Ga<sub>3</sub>ScO<sub>6</sub> in R-3 by HSE06 => theoretical smallest direct gap 4.505 eV